Calculated properties

Task: estimate the r2SCAN result for tetragonal Ti4AuIn3 in P4/mmm, No. 123.
Answer: phonon-limited resistivity at 300 K 30.5 μΩ cm

Q: What does PBEsol give for orthorhombic TiNb2Mo3 in Cmmm, No. 65?
A: The phonon-limited resistivity at 300 K is 11.8 μΩ cm.

Q: What does r2SCAN give for tetragonal AlHfZn in I4mm, No. 107?
A: The phonon-limited resistivity at 300 K is 17.9 μΩ cm.

Q: What does PBEsol give for V3Zn in P4/mmm?
A: The phonon-limited resistivity at 300 K is 36.5 μΩ cm.

Task: estimate the r2SCAN result for tetragonal HfZr2Cu in P4/mmm, No. 123 (on the lattice of HfZr2Ag).
Answer: phonon-limited resistivity at 300 K 44.1 μΩ cm

Q: What does PBEsol give for Ti2HfMo2 in R-3m (on the lattice of Ti2TaMo2)?
A: The phonon-limited resistivity at 300 K is 45.0 μΩ cm.

Q: What does r2SCAN give for orthorhombic Mo2Pt3Ag3 in Amm2, No. 38 (remark: doubtful)?
A: The phonon-limited resistivity at 300 K is 196.9 μΩ cm.

Q: What does r2SCAN give for tetragonal YAgZnAl2 in I4mm, No. 107?
A: The phonon-limited resistivity at 300 K is 13.3 μΩ cm.